DFT results

CH<sub>3</sub>C(C)CHC(CH<sub>3</sub>)CHO on Ru(0001) was studied in optB88-vdW//rev-vdW-DF2 (remark: the same calculation in rev-vdW-DF2 missed its lab check), where its formation energy (against CH4(g), H2O(g) and H2(g)) equals 5.10 eV.